{"formula": "Cs2MnSiSe4", "sg": "Fddd", "xc": "r2SCAN+rVV10", "volume per atom [Å3/atom]": 33}
{"formula": "LiRhP2O7", "sg": "P21", "xc": "r2SCAN", "electron effective mass along b [m_e]": 1.3, "me* (13° from [001]) [m_e]": 1.5, "me* at 13° from the (100) plane normal [m_e]": 3.0}